Simulation summary

With PET-OMat-S (machine-learned potential), we obtain for BaTaO3 (space group Pm-3m) (-1% biaxial strain in the (001) plane) an energy relative to the unstrained cell of 3.341 meV/atom and a mean in-plane stress, positive in tension of -3.878 GPa. With PBEsol, we obtain for dicobalt silicide (space group P6_3/mmc, No. 194) (at 16 GPa) a density of states within about 0.2 eV of the Fermi level of 0.802 states/eV per atom.